{"compound": "Fe₂Co₂Ni", "space_group": "C2/m", "system": "at 5 GPa", "method": "PBE", "longest Ni–neighbour distance in the first coordination sphere [Å]": 2.491, "dilatation ΔV/V [%]": -2.463}
{"compound": "Ni₅Au₂", "space_group": "C2/m", "system": "(001) in-plane biaxial strain of -3%", "method": "PBE", "longest Ni–neighbour distance in the first coordination sphere [Å]": 2.800, "(001) out-of-plane strain [%]": 4.205}
{"compound": "KNaNiF₄", "space_group": "Fmm2", "system": "at 5 GPa", "method": "PBE", "longest Ni–neighbour distance in the first coordination sphere [Å]": 2.045, "dilatation ΔV/V [%]": -7.673}
{"compound": "Fe₃CoNi₂", "space_group": "C2/m", "system": "-1% [001] uniaxial strain", "method": "PBE", "longest Ni–neighbour distance in the first coordination sphere [Å]": 2.562, "mean strain normal to the load axis [%]": 0.317}
{"compound": "HfTi₂Ni₃Sn₃", "space_group": "Imm2", "system": "-0.8% [001] uniaxial strain", "method": "PBE", "longest Ni–neighbour distance in the first coordination sphere [Å]": 2.654, "mean strain normal to the load axis [%]": 0.202}
{"compound": "FeNiB₂", "space_group": "Amm2", "method": "PBEsol", "longest Ni–neighbour distance in the first coordination sphere [Å]": 2.133}
{"compound": "MnP-type nickel monosilicide", "system": "(010) in-plane biaxial strain of -1.6%", "method": "PBEsol", "longest Ni–neighbour distance in the first coordination sphere [Å]": 2.644, "(010) out-of-plane strain [%]": 2.064}
{"compound": "CoPtNi₂Si₄", "space_group": "Pm", "system": "-1% [001] uniaxial strain", "method": "r2SCAN", "longest Ni–neighbour distance in the first coordination sphere [Å]": 2.765, "mean strain normal to the load axis [%]": 0.313}
{"compound": "Ni₃Ag₃Sn₂", "space_group": "Pm", "system": "(001) in-plane biaxial strain of +1.2%", "method": "PBE", "longest Ni–neighbour distance in the first coordination sphere [Å]": 3.104, "(001) out-of-plane strain [%]": -1.232}
{"compound": "Fe₇Co₅Ni₂", "space_group": "P2/m", "system": "-2% [001] uniaxial strain", "method": "PBEsol", "longest Ni–neighbour distance in the first coordination sphere [Å]": 2.830, "mean strain normal to the load axis [%]": 0.898}
{"compound": "ZrNiSi₂", "space_group": "Pmn2₁", "system": "+3% [001] uniaxial strain", "method": "PBE", "longest Ni–neighbour distance in the first coordination sphere [Å]": 2.831, "mean strain normal to the load axis [%]": -0.864}
{"compound": "MgNiZn", "space_group": "Imma", "method": "PBEsol", "longest Ni–neighbour distance in the first coordination sphere [Å]": 2.908}
{"compound": "Co₃Ni", "space_group": "P2/m", "system": "+1.5% [001] uniaxial strain", "method": "PBEsol", "longest Ni–neighbour distance in the first coordination sphere [Å]": 2.479, "mean strain normal to the load axis [%]": -0.320}
{"compound": "Ni₃In₂Sb₂", "space_group": "C2/m", "system": "(001) in-plane biaxial strain of -1.5%", "method": "r2SCAN", "longest Ni–neighbour distance in the first coordination sphere [Å]": 2.899, "(001) out-of-plane strain [%]": 1.433}
{"compound": "CuCoPtNi", "space_group": "Pmmm", "system": "(100) in-plane biaxial strain of -1.5%", "method": "LDA", "longest Ni–neighbour distance in the first coordination sphere [Å]": 2.541, "(100) out-of-plane strain [%]": 1.838}
{"compound": "NiSbSe₄", "space_group": "P2/m", "system": "(001) in-plane biaxial strain of +2.25%", "method": "PBEsol", "longest Ni–neighbour distance in the first coordination sphere [Å]": 2.460, "(001) out-of-plane strain [%]": -1.903}